Simulation summary

crystal & space group & case & method & remark & result \\
\hline
PdAu2Ag5 & Pbam & Ni substituting for Ag (site 1 of 3), 5% Ni & HSE06 & - & average DOS within approximately ±0.4 eV of the Fermi level 0.247 states/eV per atom \\
LaY5Sb6 & C2/m & - & PBEsol & - & compression modulus 64 GPa \\
Ti5RuAlC3 & R3m, #160 & - & r²SCAN & - & lattice constant a 3.040 Å; c-axis lattice parameter 47.30 Å \\
Si4GeSn3 & P3m1, #156 & In dopant on a Sn site (site 1 of 3), 8.33% In & r²SCAN & - & lattice constant a 4.157 Å; c-axis lattice parameter 13.71 Å; mean dopant-site bond length (CN = 4) 2.562 Å; ΔV/V (per-atom volumes) -0.115 % \\
(001) LuVO3 perovskite surface & - & 10.3 Å film & WC & doubtful: it includes the strain energy of another functional's geometry & surface energy per unit area 1.6 J/m^2 \\
NbSn2PtS8 & P2/m, #10 & - & HSE06+D3(BJ) & doubtful: it includes the strain energy of another functional's geometry & formation energy -0.6 eV/atom \\
(110) IrRhZnGa surface & F-43m, #216 & 4.2 Å film & rev-vdW-DF2 & - & WF 5.1 eV \\
(11-20) Sc3HfSn2C2 surface & P3m1, #156 & 8.3 Å film & HISS & - & average DOS within approximately ±0.2 eV of the Fermi level 0.252 states/eV per atom \\
CsCaInBr6 & P312, #149 & - & HSE06 & - & formation energy -1.7 eV/atom \\
AgAl5Se8 & P-42m, #111 & - & PBEsol & - & electron effective mass m* 0.18 m0 \\
VW4O12 & I4/mmm, #139 & neutral interstitial B, 34-atom cell & HSEsol & - & total magnetic moment per cell 3.334 Bohr magnetons; largest on-site spin moment 2.412 Bohr magnetons \\
FeB & Cmcm, #63 & Mg dopant on a Fe site, 1 in 12 & PBEsol & - & average DOS within approximately ±0.4 eV of the Fermi level 0.690 states/eV per atom; degree of spin polarisation around EF -42.13 %; total magnetic moment per cell 9.532 Bohr magnetons; largest on-site spin moment 1.117 Bohr magnetons \\
In2AlAsSb2 & Pm & - & r²SCAN & - & calculated largest Eg near the Fermi energy 0.244 eV; calculated energy gap between occupied and unoccupied states 0.244 eV \\
Ca2PdAu & - & thin (010)-oriented layer, about 9 Å thick (on the ordered crystal's own axes), with Pt for the outermost Au & r²SCAN & - & WF 3.0 eV \\
WV2IrO8 & Imm2, #44 & - & r²SCAN & - & total magnetic moment per atom 0.2 Bohr magnetons per atom \\
CaPt7Bi2P2 & I4/mmm, #139 & Cu dopant on a Pt site (12-fold site), 1 in 14 & HSE06 & - & energy of substitution 0.9 eV \\